## ZrVN2 [P4/mmm]
LDA results
remark: doubtful
total magnetic moment per atom: 0.11 μB per atom

## Ga2InPAs2 [I-4m2]
HSE06@PBE results
calculated VBM–CBM gap: 1.12 eV

## trigonal Y3C2Br [P-3m1], -1.5% (0001) biaxial strain
PBEsol results
E_strain: 6.847 meV per atom
mean in-plane stress σ∥ (positive = tensile): -3.541 GPa

## 2H-ZnS, -2.4% (0001) biaxial strain
PBEsol results
length of lattice vector a: 3.693 Å
cell parameter along the c axis: 6.306 Å
crystallographic density Dx: 4.346 g cm⁻³
mean nearest-neighbour (NN) spacing: 2.293 Å
shortest Zn–neighbor distance in the first coordination shell: 2.293 Å
maximum distance from Zn to its first-shell neighbors: 2.310 Å
experimental value: unstrained ZnS (wurtzite 2H, P63mc): density = 4.09 g/cm³ (X-ray density); unstrained ZnS (wurtzite, P63mc): a = 3.82, c = 6.25 Å

## rhombohedral AlBiO3 [R3m], +0.5% (0001) biaxial strain
revPBE results
effective mass of electrons: 0.31 m_0

## orthorhombic InScAlN3 [Imm2]
PBEsol results
hole eff. mass (directional harmonic avg.): 0.520 m_0

## orthorhombic ZrSi2O6 [C222]
PBE0@PBE results
calculated VBM–CBM gap: 7.49 eV

## orthorhombic Al6NiCu2Ru3 [Cmmm]
PET-OMat-S (machine-learned potential) results
lowest zone-center optical phonon frequency (negative if imaginary): 66.80 cm^-1